According to PET-OMat-S (machine-learned potential), trigonal Ge3C (P3m1, #156) has a cell volume per atom of 17.6 Å³ per atom.
According to DFT (PBEsol), a (1 1 0) slab of tetragonal ordered CsBr0.5I0.5 (P4/mmm, #123) (9.3 Å slab) has a surface formation energy of 0.14 J m-2.
According to DFT (PBEsol), HfTiO4 (C2/m) has a calculated band gap of 3.24 eV. When HfTiO4 (orthorhombic, Pbcn) is measured, the optical gap is 3.42 eV (film, annealed, indirect allowed transition, XPS Hf:Ti 0.38:0.62, optical absorption).
According to DFT (PBE), monoclinic ordered Sn0.5Ge0.5O2 (P2, #3) has an average bond length from Ge to its 4 closest atoms of 1.775 angstrom.